{"compound": "V_O with 2 added F near the a-SiO2/a-InGaZnO4 interface", "system": "3.1 Å deep in a-InGaZnO4, measured from interface 2", "method": "hybrid DFT (HSE06)", "remark": "one site in one model", "net spin moment (charge state 0) [μB]": 0.00}
{"compound": "C on S's site in free-standing monolayer 1T-ZrS2", "method": "hybrid DFT (HSE06)", "remark": "the same atoms are lower as another defect; such sites, shapes and spins missed their lab check", "net spin moment (charge +2) [μB]": 0.0, "distance from the C atom to its nearest neighbour, S (charge +2) [Å]": 1.87, "Bader charge of the C atom (charge +2) [e]": -1.01, "net spin moment (charge +1) [μB]": 1, "distance from the C atom to its nearest neighbour, S (charge +1) [Å]": 1.78, "Bader charge of the C atom (charge +1) [e]": -1.14}
{"compound": "Se adatom on free-standing monolayer 2H-WSe2", "method": "hybrid DFT (HSE06)", "remark": "such sites, shapes and spins missed their lab check", "net spin moment (charge 0) [μB]": 0.0, "net spin moment (charge -1) [μB]": 1}
{"compound": "a Si dangling bond (backed by three N) with As in place of the Si near the interface of SiO2 on Si3N4", "system": "2.0 Å into the amorphous Si3N4 from interface 1", "method": "hybrid DFT (HSE06)", "remark": "one site in one model", "net spin moment (charge state -1) [μB]": 1, "length of the As atom's shortest bond, to N (charge state -1) [Å]": 1.839, "intrinsic atomic orbital (IAO) charge of the As atom (charge state -1) [e]": 1.00, "largest Hirshfeld spin of one atom, on Si (charge state -1) [μB]": 0.52}
{"compound": "SiO2 on Si(001)", "system": "Si dangling bond (backed by three Si, a model of the Pb1 centre) with added NH2 near the interface, 0.7 Å into the Si from interface 2", "method": "hybrid DFT (HSE06)", "remark": "one site in one model", "net spin moment (charge state 0) [μB]": 0.00}
{"compound": "H_int inside the layer in free-standing InSe monolayer", "method": "hybrid DFT (HSE06)", "remark": "such sites, shapes and spins missed their lab check", "net spin moment (charge +1) [μB]": 0.0, "distance from the H atom to its nearest neighbour, In (charge +1) [Å]": 1.90, "Bader charge of the H atom (charge +1) [e]": -0.44, "net spin moment (charge 0) [μB]": 1, "distance from the H atom to its nearest neighbour, In (charge 0) [Å]": 1.92, "Bader charge of the H atom (charge 0) [e]": -0.38}
{"compound": "an O vacancy with added 2 H near the interface of amorphous Al2O3 on amorphous In3GaZn2O8", "system": "0.4 Å into the amorphous In3GaZn2O8 from interface 1", "method": "hybrid DFT (HSE06)", "remark": "one site in one model", "net spin moment (charge state 0) [μB]": 0.00}
{"compound": "an O vacancy with added H near the interface of amorphous HfO2 on amorphous InGaZnO4", "system": "1.0 Å into the amorphous InGaZnO4 from interface 1", "method": "hybrid DFT (HSE06)", "remark": "one site in one model; the passivant doesn't stay bonded at the defect; its depth differs with its charge", "net spin moment (charge state +1) [μB]": 0.00, "length of the H atom's shortest bond, to O (charge state +1) [Å]": 0.983, "intrinsic atomic orbital (IAO) charge of the H atom (charge state +1) [e]": 0.39}
{"compound": "SiO2/Si0.75Ge0.25(001) strained to Si", "system": "Si dangling bond (backed by two Si and one Ge, a centre of the Pb family) near the interface, in the Si0.75Ge0.25, 0.9 Å away from interface 1", "method": "hybrid DFT (HSE06)", "remark": "one site in one model", "net spin moment (charge state +1) [μB]": 0.00, "length of the Si atom's shortest bond, to Si (charge state +1) [Å]": 2.282, "intrinsic atomic orbital (IAO) charge of the Si atom (charge state +1) [e]": 0.16}
{"compound": "Al_Zn with added H near the a-HfO2/a-InGaZn4O7 interface", "system": "0.1 Å deep in a-InGaZn4O7, measured from interface 1", "method": "hybrid DFT (HSE06)", "remark": "one site in one model", "net spin moment (charge state +2) [μB]": 0.00}
{"compound": "V_O centre in the near-interface region of the SiO2/4H-SiC(11-20) system", "system": "layer: amorphous SiO2, distance from interface 2: 4.0 Å, bonded atoms: 2 Si", "method": "hybrid DFT (HSE06)", "remark": "one site in one model", "net spin moment (charge state +2) [μB]": 0.00, "shortest distance across the vacancy, Si-Si (charge state +2) [Å]": 4.51}
{"compound": "O vacancy with added SH near the interface of amorphous Al2O3 on amorphous InGaZnO4", "system": "0.2 Å deep in a-InGaZnO4, measured from interface 1", "method": "hybrid DFT (HSE06)", "remark": "one site in one model; the passivant doesn't stay bonded at the defect", "net spin moment (charge state +4) [μB]": 1, "largest Hirshfeld spin of one atom, on S (charge state +4) [μB]": 0.48}
{"compound": "interstitial titanium within the layer of free-standing single-layer 1T-PtSe2", "method": "hybrid DFT (HSE06)", "remark": "such sites, shapes and spins missed their lab check", "net spin moment (charge 0) [μB]": 0.0, "distance from the Ti atom to its nearest neighbour, Pt (charge 0) [Å]": 2.36, "Bader charge of the Ti atom (charge 0) [e]": 1.77, "net spin moment (charge -1) [μB]": 1, "distance from the Ti atom to its nearest neighbour, Pt (charge -1) [Å]": 2.39, "Bader charge of the Ti atom (charge -1) [e]": 1.63}
{"compound": "an O vacancy with 2 N in place of 2 O beside it near the interface of amorphous HfO2 on amorphous In3GaZn2O8", "system": "0.5 Å into the amorphous In3GaZn2O8 from interface 1", "method": "hybrid DFT (HSE06)", "remark": "one site in one model", "net spin moment (charge state -1) [μB]": 1, "largest Hirshfeld spin of one atom, on Zn (charge state -1) [μB]": 0.26}
{"compound": "vacant Si site near the boundary between Si3N4 and a Si(001) substrate", "system": "1.1 Å from interface 2 into the Si, bonds to 2 N and 2 Si", "method": "hybrid DFT (HSE06)", "remark": "one site in one model", "net spin moment (charge state +1) [μB]": 1, "shortest distance across the vacancy, N-Si (charge state +1) [Å]": 1.74, "largest Hirshfeld spin of one atom, on Si (charge state +1) [μB]": 0.51}
{"compound": "B_S point defect in suspended monolayer 2H-WS2", "method": "hybrid DFT (HSE06)", "remark": "such sites, shapes and spins missed their lab check", "net spin moment (charge +1) [μB]": 0.0, "distance from the B atom to its nearest neighbour, W (charge +1) [Å]": 2.05, "Bader charge of the B atom (charge +1) [e]": -0.41, "net spin moment (charge 0) [μB]": 1, "distance from the B atom to its nearest neighbour, W (charge 0) [Å]": 2.08, "Bader charge of the B atom (charge 0) [e]": -0.40}
{"compound": "an O vacancy near the interface of HfO2/SiO2 on Si(001)", "system": "0.1 Å into the amorphous SiO2 from interface 2, the first interface of SiO2 with HfO2, at a site bonded to 2 Hf + 1 Si", "method": "hybrid DFT (HSE06)", "remark": "one site in one model", "net spin moment (charge state +2) [μB]": 0.00, "shortest distance across the vacancy, Hf-Hf (charge state +2) [Å]": 3.80}
{"compound": "interstitial Mo inside the layer in free-standing monolayer MoSSe (Janus 2H)", "method": "hybrid DFT (HSE06)", "remark": "the same atoms are lower as another defect; such sites, shapes and spins missed their lab check", "net spin moment (charge +2) [μB]": 0.0, "net spin moment (charge +1) [μB]": 1, "net spin moment (charge 0) [μB]": 0.0, "net spin moment (charge -1) [μB]": 1, "net spin moment (charge -2) [μB]": 0.0}
{"compound": "added aluminum atom in amorphous SiOₓ at x = 1.75", "system": "q = +1 e, averaged over the simulation cells", "method": "DFT (r2SCAN)", "remark": "the glass is a bond-switching model", "net spin moment (at the transition state of migration) [μB]": 0, "distance from Al to its nearest atom (at the transition state of migration) [Å]": 1.99, "strain energy of the glass (at the transition state of migration) [eV]": 1.56}
{"compound": "defect complex of an indium vacancy and an added hydrogen atom near the a-HfO2/a-In2O3 heterointerface", "system": "3.0 Å deep in a-In2O3, measured from interface 1", "method": "hybrid DFT (HSE06)", "remark": "one site in one model", "net spin moment (charge state +4) [μB]": 0.00, "length of the H atom's shortest bond, to O (charge state +4) [Å]": 0.963, "intrinsic atomic orbital (IAO) charge of the H atom (charge state +4) [e]": 0.39}
{"compound": "defect complex of an oxygen vacancy and an added hydrogen atom near the a-Al2O3/a-InGa3Zn2O8 heterointerface", "system": "5.2 Å deep in a-Al2O3, measured from interface 1", "method": "hybrid DFT (HSE06)", "remark": "one site in one model; the passivant doesn't stay bonded at the defect", "net spin moment (charge state +2) [μB]": 1, "length of the H atom's shortest bond, to O (charge state +2) [Å]": 0.969, "intrinsic atomic orbital (IAO) charge of the H atom (charge state +2) [e]": 0.41, "largest Hirshfeld spin of one atom, on Al (charge state +2) [μB]": 0.36}
{"compound": "H interstitial near the amorphous HfO2/amorphous SiO2 interface", "system": "on the a-HfO2 side, 3.8 Å from interface 1, bonds: 1 O at charge +1, 3 Hf at charge -1", "method": "hybrid DFT (HSE06)", "remark": "one site in one model", "net spin moment (charge state +1) [μB]": 0.00, "length of the H atom's shortest bond, to O (charge state +1) [Å]": 0.971, "intrinsic atomic orbital (IAO) charge of the H atom (charge state +1) [e]": 0.40}
{"compound": "an O vacancy with added N near the interface of amorphous HfO2 on amorphous InGa3Zn2O8", "system": "5.8 Å into the amorphous HfO2 from interface 1", "method": "hybrid DFT (HSE06)", "remark": "one site in one model", "net spin moment (charge state 0) [μB]": 1, "length of the N atom's shortest bond, to Hf (charge state 0) [Å]": 2.115, "intrinsic atomic orbital (IAO) charge of the N atom (charge state 0) [e]": -0.69, "largest Hirshfeld spin of one atom, on N (charge state 0) [μB]": 0.76}
{"compound": "selenium vacancy in free-standing single-layer 2H-MoSe2", "method": "hybrid DFT (HSE06)", "remark": "such sites, shapes and spins missed their lab check", "net spin moment (charge +1) [μB]": 1, "net spin moment (charge 0) [μB]": 0.0}
{"compound": "O vacancy near the interface of an amorphous HfO2 layer on a WSe2 monolayer", "system": "layer: amorphous HfO2, distance from interface 2: 1.5 Å, bonded atoms: 3 Hf", "method": "HSE06+D3(BJ)", "remark": "one site in one model", "net spin moment (charge state 0) [μB]": 0.00, "shortest distance across the vacancy, Hf-Hf (charge state 0) [Å]": 3.17}
{"compound": "Nb on Mo's site in free-standing monolayer 2H-MoTe2", "method": "hybrid DFT (HSE06)", "remark": "such sites, shapes and spins missed their lab check", "net spin moment (charge -1) [μB]": 0.0, "distance from the Nb atom to its nearest neighbour, Te (charge -1) [Å]": 2.75, "Bader charge of the Nb atom (charge -1) [e]": 1.19}
{"compound": "V_O with 2 added F near the a-Al2O3/a-InGaZn4O7 interface", "system": "5.2 Å deep in a-Al2O3, measured from interface 1", "method": "hybrid DFT (HSE06)", "remark": "one site in one model", "net spin moment (charge state 0) [μB]": 0.00}
{"compound": "one H atom on free-standing monolayer h-BN with a divacancy", "system": "where it lands", "method": "rev-vdW-DF2 on r2SCAN+rVV10 geometries", "net spin moment [μB]": 1}
{"compound": "normal As–As bond in the vicinity of the In0.5Ga0.5As(001)/Al2O3 interface (In0.5Ga0.5As with As termination)", "system": "1.2 Å into the In0.5Ga0.5As from interface 1, the upper As-terminated (001) face of In0.5Ga0.5As against Al2O3, at a site bonded to 1 As + 1 Ga + 1 In", "method": "hybrid DFT (HSE06)", "remark": "one site in one model", "net spin moment (charge state 0) [μB]": 0.00, "shortest distance across the vacancy, As-As (charge state 0) [Å]": 2.52}